| formula | space group | case | method | remark | result |
|---|---|---|---|---|---|
| diamond cubic Si | Fd-3m | N on Si's site next to interstitial O, net spin 1 μB at charge 0 and 0 μB at charge -1 | HISS | from an extrapolated curve; such barriers missed their lab check, and real ones can be far lower | classical activation energy for hole capture at charge -1, from the CC diagram 0.71 eV |
| h-BN | P63/mmc | antisite B on the N sublattice (BN), overall spin moment 0 μB when the defect charge is 0, 1 μB when it is -1 | DFT-r2SCAN | such barriers missed their lab check, and real ones can be far lower | classical e⁻ capture barrier (CCD curve crossing, q_initial = 0) 2.46 eV; Marcus barrier for conduction-band electron capture by the 0 charge state 1.83 eV |
| rutile SnO2 | - | Ag at the Sn position (AgSn), overall spin moment 1 μB when the defect charge is 0, 2 μB when it is -1 | DFT-r2SCAN | from an extrapolated curve; such barriers missed their lab check, and real ones can be far lower | classical activation energy for hole capture at charge -1, from the CC diagram 0.02 eV |
| m-HfO2 | - | complex formed by Si at the Hf position and C at the O position (SiHf–CO), on O bonded to 4 Hf at 2.20 Å on average, magnetization 1 μB per cell at charge -1 and 0 μB per cell at charge -2 | DFT-r2SCAN | one charge is never the lowest (negative U); the host also self-traps holes; such barriers missed their lab check, and real ones can be far lower | classical activation energy for hole capture at charge -2, from the CC diagram 0.77 eV; Marcus hole-capture barrier, q = -2 0.66 eV |
| beta-Ga2O3 | C2/m | complex formed by a vacancy on the Ga sublattice and Ca at the Ga position (VGa–CaGa), Ga sites with 4 O at avg. 1.84 Å and 6 O at avg. 2.00 Å, spin moment 2 μB for charge +2 and 1 μB for charge +1, metastable state at charges +2 and +1 | DD-r2SCAN | one charge is never the lowest (negative U); the same atoms are lower as another defect; may be a broken-symmetry spin state; the carrier's state changes on the way, so the curve is extrapolated; from an extrapolated curve; such barriers missed their lab check, and real ones can be far lower | classical e⁻ capture barrier (CCD curve crossing, q_initial = +2) 1.77 eV; Marcus barrier for conduction-band electron capture by the +2 charge state 2.28 eV |
| zinc-blende CdTe | F-43m | Ru at the Cd position (RuCd), overall spin moment 0 μB when the defect charge is +2, 1 μB when it is +1 | DD-r2SCAN | from an extrapolated curve; such barriers missed their lab check, and real ones can be far lower | classical e⁻ capture barrier (CCD curve crossing, q_initial = +2) 1.47 eV |
| ordered Hf0.5Zr0.5O2 | Pc | complex formed by a vacancy on the O sublattice and Ga at the Hf position (VO–GaHf), O site, 2 Hf + 1 Zr neighbours at a mean 2.11 Å, net moment 1 μB at charge 0 and 0 μB at charge -1 | HISS | one charge is never the lowest (negative U); one vibration describes it poorly; the host also self-traps holes; such barriers missed their lab check, and real ones can be far lower | classical activation energy for hole capture at charge -1, from the CC diagram 1.41 eV; Marcus hole-capture barrier, q = -1 0.69 eV |
| anatase TiO2 | I41/amd | Bi at the Ti position (BiTi), overall spin moment 1 μB when the defect charge is 0, 0 μB when it is -1 | DFT-r2SCAN | one charge is never the lowest (negative U); the host also self-traps holes; from an extrapolated curve; such barriers missed their lab check, and real ones can be far lower | classical activation energy for hole capture at charge -1, from the CC diagram 0.32 eV |
| 4H-SiC | P63mc | vacancy of C next to interstitial H, on the hexagonal site of C, net spin 1 μB at charge +2 and 0 μB at charge +1, in a metastable form at charge +1 | DFT-r2SCAN | one charge is never the lowest (negative U); such barriers missed their lab check, and real ones can be far lower | classical activation energy for hole capture at charge +1, from the CC diagram 0.01 eV; Marcus hole-capture barrier, q = +1 0.01 eV |
| hexagonal La2O3 | - | Ge at the La position (GeLa), overall spin moment 1 μB when the defect charge is 0, 0 μB when it is -1, metastable arrangement when it is 0 | DD-r2SCAN | one charge is never the lowest (negative U); the host also self-traps holes; such barriers missed their lab check, and real ones can be far lower | classical activation energy for hole capture at charge -1, from the CC diagram 0.71 eV; Marcus hole-capture barrier, q = -1 0.48 eV |
| monoclinic ZrO2 | - | C at the O position (CO), O site in a shell of 4 Zr, mean radius 2.21 Å, charge states +1 and 0 with net moments of 1 μB and 0 μB respectively, the +1 state being metastable | DFT-HSE06 | one charge is never the lowest (negative U); the host also self-traps holes; such barriers missed their lab check, and real ones can be far lower | classical activation energy for hole capture at charge 0, from the CC diagram 0.66 eV; Marcus hole-capture barrier, q = 0 0.63 eV |
| wurtzite GaN | P63mc | Ta interstitial (Ta_i), overall spin moment 1 μB when the defect charge is +4, 0 μB when it is +3, metastable arrangement when it is +4 | DD-r2SCAN | the same atoms are lower as another defect; an unsure charge correction; from an extrapolated curve; such barriers missed their lab check, and real ones can be far lower | classical e⁻ capture barrier (CCD curve crossing, q_initial = +4) 1.27 eV |
| monoclinic InGaZnO4 (indium gallium zinc oxide) | P2/m | complex formed by N at the O position and Li at the Zn position (NO–LiZn), cations ordered, O site, first shell of 2 Ga + 2 Zn with mean distance 2.03 Å, m_tot = 0 μB at q = 0 and 1 μB at q = -1, metastable (not lowest-energy) state at q = 0 | HISS | one charge is never the lowest (negative U); a lower electronic state was found; such barriers missed their lab check, and real ones can be far lower | classical e⁻ capture barrier (CCD curve crossing, q_initial = 0) 1.35 eV; Marcus barrier for conduction-band electron capture by the 0 charge state 1.85 eV; classical activation energy for hole capture at charge -1, from the CC diagram 0.04 eV; Marcus hole-capture barrier, q = -1 0.04 eV |
| wurtzite ZnO | P63mc | Te on O's site, net spin 1 μB at charge +1 and 0 μB at charge 0 | DFT-HSE06 | from an extrapolated curve; such barriers missed their lab check, and real ones can be far lower | classical activation energy for hole capture at charge 0, from the CC diagram 0.04 eV |
| beta-Si3N4 | P63/m | complex formed by a vacancy on the N sublattice and Al at the Si position (VN–AlSi), on N bonded to 3 Si at 1.74 Å on average, magnetization 1 μB per cell at charge -1 and 0 μB per cell at charge -2 | DFT-HSE06 | the pair isn't bound at some charges; such barriers missed their lab check, and real ones can be far lower | classical e⁻ capture barrier (CCD curve crossing, q_initial = -1) 0.27 eV; Marcus barrier for conduction-band electron capture by the -1 charge state 0.28 eV |
| wurtzite AlN | - | Ta at the Al position (TaAl), overall spin moment 2 μB when the defect charge is 0, 3 μB when it is -1 | DFT-r2SCAN | the carrier changes its orbital on the way; such barriers missed their lab check, and real ones can be far lower | classical e⁻ capture barrier (CCD curve crossing, q_initial = 0) 0.16 eV; Marcus barrier for conduction-band electron capture by the 0 charge state 0.12 eV |
| α-Al2O3 | R-3c | complex formed by a vacancy on the O sublattice and F at the O position (VO–FO), overall spin moment 0 μB when the defect charge is +1, 1 μB when it is 0, metastable arrangement when it is +1 | DFT-HSE06 | such barriers missed their lab check, and real ones can be far lower | classical e⁻ capture barrier (CCD curve crossing, q_initial = +1) 0.01 eV; Marcus barrier for conduction-band electron capture by the +1 charge state 0.01 eV |
| cubic C | Fd-3m | complex formed by the H interstitial and B on a lattice site (H_i–B_C), overall spin moment 1 μB when the defect charge is -1, 0 μB when it is -2 | HISS | the pair isn't bound at some charges; such barriers missed their lab check, and real ones can be far lower | classical e⁻ capture barrier (CCD curve crossing, q_initial = -1) 0.08 eV; Marcus barrier for conduction-band electron capture by the -1 charge state 0.09 eV |
| rutile GeO2 | P42/mnm | W on Ge's site, net spin 1 μB at charge +1 and 2 μB at charge 0 | DFT-HSE06 | such barriers missed their lab check, and real ones can be far lower | classical e⁻ capture barrier (CCD curve crossing, q_initial = +1) 0.06 eV; Marcus barrier for conduction-band electron capture by the +1 charge state 0.06 eV; classical activation energy for hole capture at charge 0, from the CC diagram 1.88 eV; Marcus hole-capture barrier, q = 0 1.90 eV |
| zinc-blende GaSb | F-43m | antisite Ga on the Sb sublattice (GaSb), overall spin moment 0 μB when the defect charge is 0, 1 μB when it is -1 | DFT-HSE06 | the spin is unsure; depends on the cell's size; from an extrapolated curve; such barriers missed their lab check, and real ones can be far lower | classical e⁻ capture barrier (CCD curve crossing, q_initial = 0) 0.89 eV; classical activation energy for hole capture at charge -1, from the CC diagram 0.04 eV |
| zinc-blende GaAs | - | complex formed by a vacancy on the As sublattice and Si at the As position (VAs–SiAs), overall spin moment 1 μB when the defect charge is +1, 0 μB when it is 0 | DFT-HSE06 | one charge is never the lowest (negative U); one vibration describes it poorly; such barriers missed their lab check, and real ones can be far lower | classical activation energy for hole capture at charge 0, from the CC diagram 0.17 eV |
| cubic In2O3 | - | Au at the In position (AuIn), on In bonded to 6 O at 2.18 Å on average, magnetization 0 μB per cell at charge +2 and 1 μB per cell at charge +1 | DD-r2SCAN | one charge is never the lowest (negative U); the carrier changes its orbital on the way; the host also self-traps holes; such barriers missed their lab check, and real ones can be far lower | classical activation energy for hole capture at charge +1, from the CC diagram 0.04 eV; Marcus hole-capture barrier, q = +1 0.03 eV |
| MgO | Fm-3m | Pt on Mg's site, net spin 0 μB at charge +2 and 1 μB at charge +1 | DFT-HSE06 | the carrier changes its orbital on the way; from an extrapolated curve; such barriers missed their lab check, and real ones can be far lower | classical e⁻ capture barrier (CCD curve crossing, q_initial = +2) 0.68 eV |
| cubic BAs | F-43m | Sc at the B position (ScB), overall spin moment 1 μB when the defect charge is +1, 0 μB when it is 0 | HISS | it has rearranged away from the named sites; one vibration describes it poorly; from an extrapolated curve; such barriers missed their lab check, and real ones can be far lower | classical activation energy for hole capture at charge 0, from the CC diagram 0.06 eV; Marcus hole-capture barrier, q = 0 0.02 eV |